First-principles data

[r2SCAN+rVV10] KHg2ScCl8 (P-1): energy above hull = 54 meV/atom, cohesive energy = 3.03 eV/atom, density = 3.90 g/cm³, formation energy with spin-orbit coupling = -1.600 eV/atom
[r2SCAN] Sc6BiAs2Se3 (C2/m): elastic constant (C46) = -8.6 GPa
[r2SCAN+rVV10] TiTeS (P21/m): electrons per atom (filled shells, Ti 3d) = 2.7, band centre from the Fermi level (filled shells, Ti 3d) = -2.97 eV, electrons per atom (filled shells, Te 5s) = 1.8, band centre from the Fermi level (filled shells, Te 5s) = -11.02 eV, electrons per atom (filled shells, Te 5p) = 4.3, band centre from the Fermi level (filled shells, Te 5p) = -2.51 eV
[r2SCAN+U] Cu2MnO4 (Fddd): net moment = 0.71 μB per atom
[r2SCAN] Sc2MgPd4Zn (R-3m): permittivity at 633 nm (ε1) = -2.6, permittivity at 633 nm (ε2) = 7.8
[r2SCAN] LaTiIr2Zn (I-4m2): quadrupole coupling size (Ti) = 4.50 MHz, highest NQR line (Ti) = 0.964 MHz, field gradient Vzz (Zn) = 0.96 ×10²¹ V/m², field gradient's asymmetry (Zn) = 0.00, quadrupole coupling size (Zn) = 2.84 MHz, highest NQR line (Zn) = 0.853 MHz
[r2SCAN] Ta4Pt5Zn (P4/mmm): permittivity at 633 nm (ε1) = -4.6, permittivity at 633 nm (ε2) = 28
[r2SCAN] Zr5SbP2 (I4/mcm): field gradient Vzz (Sb) = 6.31 ×10²¹ V/m², field gradient's asymmetry (Sb) = 0.00, quadrupole coupling size (Sb) = 82.9 MHz, highest NQR line (Sb) = 24.9 MHz, field gradient Vzz (P) = 2.32 ×10²¹ V/m², field gradient's asymmetry (P) = 0.19